* orthorhombic Pt3Ni4 intermetallic [Immm, No. 71], (010)-oriented surface, 7.1 Å thick: PBEsol net moment 0.6 μB per atom
* orthorhombic plutonium diantimonide (PuSb2) [Cmce, No. 64], (110)-oriented surface, 4.3 Å thick: optPBE-vdW net moment 1.7 μB per atom